Simulation summary

DFT-r2SCAN run on orthorhombic intermetallic Ca2Ni (Cmcm) finished: free-carrier plasma frequency = 2.43 eV, Fermi-surface rms average of vF = 3.28 ×10⁵ m/s, figure of merit ρ0λ = 29.8 ×10⁻¹⁶ Ω m², lowest plasma frequency ωp = 2.25 eV, largest principal plasma frequency = 2.68 eV, ρ0λ along the best axis = 22.4 ×10⁻¹⁶ Ω m²
DFT-r2SCAN run on hexagonal intermetallic Sc2Zn6Sn3 (P-62m) finished: free-carrier plasma frequency = 2.62 eV, Fermi-surface rms average of vF = 4.90 ×10⁵ m/s, figure of merit ρ0λ = 35.9 ×10⁻¹⁶ Ω m², lowest plasma frequency ωp = 2.56 eV, largest principal plasma frequency = 2.75 eV, ρ0λ along the best axis = 32.2 ×10⁻¹⁶ Ω m²